Computed values

Compound & Symmetry & Case & Theory & Remark & Result \\
\hline
wurtzite BeTe & P63mc & electrons & r2SCAN + spin-orbit coupling & - & Seebeck coefficient (1e+18 cm⁻³ doping, 300 K) -552 μV/K; Seebeck coefficient (1e+19 cm⁻³ doping, 300 K) -356 μV/K; Seebeck coefficient (1e+20 cm⁻³ doping, 300 K) -182 μV/K; Seebeck coefficient (1e+21 cm⁻³ doping, 300 K) -78 μV/K \\
orthorhombic Cs$_{2}$MnO$_{4}$ (cesium manganate) & Pnma, #62 & - & r2SCAN+U & - & Cs RMS displacement per axis at 0 K 0.048 Å; Mn RMS displacement per axis at 0 K 0.046 Å; O RMS displacement per axis at 0 K 0.077 Å \\
tetragonal BaPdF$_{4}$ & I4/mcm, #140 & positive charge carriers (holes) & HSE06 + spin-orbit coupling & The holes are so heavy that they may hop rather than move in bands, which the calculation assumes & Seebeck coefficient (1e+18 cm⁻³ doping, 300 K) 812 μV/K; Seebeck coefficient (1e+19 cm⁻³ doping, 300 K) 614 μV/K; Seebeck coefficient (1e+20 cm⁻³ doping, 300 K) 416 μV/K; Seebeck coefficient (1e+21 cm⁻³ doping, 300 K) 218 μV/K \\
Lu2GeO5 & P21/c & at 300 K & DFT (r2SCAN) & - & upper cut-off frequency enclosing 50% of the integrated spectral thermal conductivity κ(ω) 42 cm⁻¹; upper cut-off frequency enclosing 90% of the integrated spectral thermal conductivity κ(ω) 129 cm⁻¹ \\